First-principles data

| Compound | Space group | System | Method | Remark | Result | observed |
|---|---|---|---|---|---|---|
| zinc lanthanum sulfide (Zn<sub>2</sub>LaS<sub>3</sub>) | P-3m1 | - | LDA | - | volume 18.2 Å³ per atom | - |
| silver indium gallium oxide (Ag<sub>2</sub>InGaO<sub>4</sub>) | P-3m1 | - | PBEsol | - | enthalpy of formation -1.16 eV/atom | - |
| NbRuRhGa | F-43m | - | PBEsol | - | density of states within about 0.2 eV of the Fermi energy 1.056 states/eV per atom; mean magnitude of the group velocity on the Fermi surface 2.371 10⁵ m/s | - |
| magnesium mercury sulfide (Mg<sub>3</sub>HgS<sub>4</sub>) | Cmmm | - | TPSS | - | calculated lowest direct bandgap 0.458 eV | - |
| W-Rh compound W<sub>3</sub>Rh<sub>5</sub> | Amm2 | at 1.5 GPa | PBEsol | without LO-TO splitting | ω<sub>max</sub>(Γ) 251 1/cm | - |
| IrPdCuGa | F-43m | at 5 GPa | optB88-vdW | - | volume 13.7 Å³ per atom | - |
| NbNO | I4<sub>1</sub>md | - | PBEsol+DMFT | - | maximum long-time d-shell magnetic moment in the paramagnetic phase 0.000 μ_B; largest instantaneous d-shell moment m<sub>inst</sub> 1.446 μ_B | - |
| cesium palladium hydride (CsPdH<sub>3</sub>) | P6<sub>3</sub>/mmc | - | LDA | - | volume 16.8 Å³ per atom | - |
| Pb<sub>3</sub>SeTe<sub>2</sub> | Immm | on the lattice of Ba3SeTe2 | r2SCAN | - | minimum optical phonon frequency ω<sub>min</sub> at the Γ point (imaginary modes negative) -83.73 1/cm | - |
| Zn-Sc-Ru compound ZnSc<sub>3</sub>Ru<sub>2</sub> | P4/mmm | - | PBEsol | - | basal-plane resistivity scaling figure of merit (ρ<sub>0λ</sub>) 8.527 10⁻¹⁶ Ω m²; ρ<sub>0</sub> × λ (∥ c) 9.566 10⁻¹⁶ Ω m²; isotropic Poisson ratio (VRH) 0.313; polycrystalline longitudinal elastic wave velocity v<sub>l</sub> 5.270 km s⁻¹; v<sub>t</sub> (polycrystal) 2.748 km s⁻¹; Debye temperature derived from elastic moduli 358.6 K | - |
| wurtzite GaP | P63mc | -1.5% biaxial strain in the (11-20) plane | PET-MAD-S 1.6 (machine-learned potential) | - | mean phonon thermal conductivity κ<sub>ph</sub> at a temperature of 300 K 111.5 W/m-K; phonon thermal conductivity perpendicular to the c-axis at 300 K 113.4 W/m-K; lattice thermal conductivity parallel to c (300 K) 107.8 W/m-K; mean κ<sub>lat</sub> of the monoisotopic crystal at T = 300 K 122.6 W/m-K | GaP (F-43m): thermal conductivity 0.77 W/(cm K), or 77 W/(m K) (300 K, n-type); unstrained GaP (F-43m): thermal conductivity 1.09 W/(cm K) (290 K, transient method); unstrained GaP (cubic, F-43m): thermal conductivity 0.77 W/(cm K) (300 K) |
| Hg<sub>3</sub>SeTe<sub>2</sub> | Imm2 | - | r2SCAN | - | mass density 7.747 g/cm^3; average nearest-neighbor distance 2.737 Å; lattice parameter a 4.565 Å; lattice constant b 13.69 Å; lattice constant c 6.420 Å; average distance from the Hg site to its 4 nearest neighbors 2.792 Å | - |
| copper aluminum gallium oxide (Cu<sub>3</sub>AlGa<sub>2</sub>O<sub>6</sub>) | C2/m | - | MS-PBEl | - | volume 10.8 Å³ per atom | - |
| hafnium niobium nitride (HfNbN<sub>2</sub>) | P6<sub>3</sub>/mmc | - | r2SCAN | - | volume 11.1 Å³ per atom | - |
| GaAs | Cmc21 | - | PET-OMAD-S (machine-learned potential) | - | bulk modulus B<sub>0</sub> 65 GPa | GaAs (F-43m): bulk modulus 74.7 GPa |
| bismuth molybdenum nitride (BiMoN<sub>3</sub>) | Pmc2<sub>1</sub> | - | PET-OMat-S+D3(BJ) (machine-learned potential) | - | minimum optical phonon frequency ω<sub>min</sub> at the Γ point (imaginary modes negative) 35.72 1/cm | - |